Computed values

Co2MgZr (space group Fm-3m, no. 225), under biaxial strain of +4.5% in the (110) plane, other dimensions fixed by r²SCAN (remark: doubtful) -> ΔE vs. the undeformed cell 54.15 meV per atom
HfNb2Ru6Ta3 (space group P4mm, no. 99) by HSE06 -> ΔE_f -0.52 eV per atom
Mo2W7 (space group P-3m1, no. 164) by PET-OMat-S (machine-learned potential) -> elastic modulus C44 143.8 GPa, Voigt-Reuss-Hill Poisson ratio ν_VRH 0.292, isotropic aggregate V_P 5.251 km s⁻¹, v_t (polycrystal) 2.848 km s⁻¹, Debye temperature from elastic constants 374.8 K
Pb6S2SeTe3 (space group C2/m, no. 12), +1.5% biaxial strain parallel to (001) by MN12-SX -> calculated electronic band gap 1.27 eV
Cr5Ga2Ti (space group P-4m2, no. 115) by r²SCAN -> lattice parameter a 4.650 Å, unit cell dimension c 4.583 Å, calculated density 7.496 g/cc
CuGaPd2 (space group P4/mmm, no. 123), +0.8% biaxial strain parallel to (001) by PET-OMat-S (machine-learned potential) -> frequency of the lowest Γ-point optical mode (negative values denote imaginary frequencies) 102.5 cm-1
Mg2MnN3 (space group P-1, no. 2), -2% uniaxial deformation along [001] by HSE06 (remark: doubtful: the k-points may have missed a band edge, or a crossing of bands) -> calculated electronic band gap 2.09 eV
C2H6Hg (space group P2_1/c, no. 14), pressurized to 2 GPa by r2SCAN+D3(BJ) (remark: doubtful) -> electron band mass 1.13 mₑ
FeSc4 (space group I4/m, no. 87) by TASK -> density of electronic states g(E) within roughly 0.2 eV on either side of the Fermi level 0.719 states/eV per atom
Au3CoSn4 (space group P-3m1, no. 164) by PBEsol -> V/N 20.6 Å3/atom
RuIrNi3Al5 (space group P-1), P-1 order with 33% unlike pairs by BEEF-vdW (remark: doubtful: it includes the strain energy of another functional's geometry) -> ΔE_f -0.55 eV per atom
PtSnU (space group P-62m, no. 189), +0.5% uniaxial deformation along [1-100] by PBEsol -> mean ε_trans -0.183 %
AgGa5In (space group P4/mmm, no. 123) by r²SCAN -> density of electronic states g(E) within roughly 0.2 eV on either side of the Fermi level 0.371 states/eV per atom
6H-SZn, +2% biaxial strain parallel to (10-10) by PET-OMat-S (machine-learned potential) -> ΔE vs. the undeformed cell 6.467 meV per atom, average in-plane stress (tensile positive) 2.519 GPa
Re2S2SeTe, nanosheet, using the W2S2SeTe cell parameters by PBEsol (remark: doubtful) -> electron work function 4.66 eV
La2N (space group P6_3mc, no. 186) by r²SCAN -> V/N 26.5 Å3/atom
Ag4Co3IrTe8 (space group R-3m, no. 166), -3% biaxial strain parallel to (0001) by PBEsol -> calculated electronic band gap 0.00 eV
In2Pd3 (space group P-3m1, no. 164) by PBEsol -> V/N 18.5 Å3/atom
TiRuAl5 (space group P4/mmm), -3% biaxial strain in the (001) plane by LAK -> density of electronic states g(E) within roughly 0.2 eV on either side of the Fermi level 0.332 states/eV per atom
monoclinic AlNbO4, +0.75% uniaxial deformation along [010] by HSE06 -> calculated electronic band gap 5.20 eV
Al3GaN3Sb (space group Cm, no. 8) by HSE06 -> density of electronic states g(E) within roughly 0.2 eV on either side of the Fermi level 0.173 states/eV per atom
SeY (space group Fm-3m, no. 225), using the YPo cell parameters by r²SCAN -> density of electronic states g(E) within roughly 0.2 eV on either side of the Fermi level 0.769 states/eV per atom, mean carrier speed at the Fermi energy 6.058 10⁵ m/s
Al2AsGa3P4 (space group R3m, no. 160), +1.5% biaxial strain parallel to (0001) by TPSS -> V/N 21.6 Å3/atom
AsCuSe4 (space group C2/c, no. 15) by PET-OMAD-S (machine-learned potential) (remark: doubtful: it relaxed to a cell whose proportions differ from the given one's by over 8%) -> frequency of the lowest Γ-point optical mode (negative values denote imaginary frequencies) -77.40 cm-1